DFT results

According to MACE-MPA-0 (machine-learned potential), BaLu2Se4 (Fd-3m) has a min. optical phonon freq. at Γ (imag. as negative) of 36.25 cm^-1.
At the RPA@r2SCAN level, CaPt3B (P4mm) shows an enthalpy of formation of -0.68 eV atom⁻¹.
At the PBEsol level, As3Au4PSr4 (Imm2) (-1.5% biaxial strain in (001), no Poisson relaxation) (remark: doubtful: the gap is so narrow that the bands may be crossed or inverted) shows a calculated band-gap energy of 0.04 eV.
At the r2SCAN level, TaNbC (P31m) shows an atomic volume of 13.9 A^3/atom.
According to PBEsol on HSE06 bands+SOC, S2TlY (R3m) has an orientation-averaged mobility of holes at 300 K of 68.86 cm2/V·s, a hole mobility within the (001) plane at 300 K of 53.05 cm2/V·s and a 300 K hole mobility along the crystallographic c axis of 100.5 cm2/V·s.
According to MACE-MPA-0 (machine-learned potential), Au2BaSn2 (I4/mmm) (applied [110]–[001] shear of +1.5%) has a min. optical phonon freq. at Γ (imag. as negative) of 35.89 cm^-1.
At the rVV10 level, As4BrI3Se4 (Cm) shows an enthalpy of formation of -0.37 eV atom⁻¹.
According to vdW-DF2, L21 Au2HfIn has a min. optical phonon freq. at Γ (imag. as negative) of 59.68 cm^-1.